Calculated properties

compound, symmetry, case, theory, remark, lowest optical phonon at the zone centre (negative if imaginary) [cm⁻¹]
ordered Zn0.5Hg0.5S0.25Se0.5Te0.25, #38, -, Stillinger-Weber (force field), -, 52.02
Co2LuAs2, #139, -, SevenNet-l3i5 (machine-learned potential), -, 74.86
MgPt2, Pnma, -, HSE06, -, 62.10
KLiCdSe2, C2/m, -, SevenNet-0 (machine-learned potential), -, 36.97
xenon tetrafluoride, #87, at 4 GPa, r²SCAN+D3(BJ), -, 174.4
ordered In0.25Al0.75Sb0.25As0.75, #156, -, PET-OMat-S (machine-learned potential), -, 41.13
TaIr2, Fd-3m, -, HSE06, -, -126.3
C2H3P, Cmc21, -, PET-OMat-S+D3(BJ) (machine-learned potential), doubtful: it relaxed to a cell whose proportions differ from the given one's by over 8%, 65.21